| Crystal | Space group | System | Functional | Calculated bandgap energy [eV] |
|---|---|---|---|---|
| ScInS$_2$ | R$\bar{3}$m, No. 166 | -0.5% biaxial strain in the (0001) plane | SCAN0 | 1.7 |
| Rb2K2BeAsP | R3m | -3% uniaxial strain along [11-20] | mTASK | 3.8 |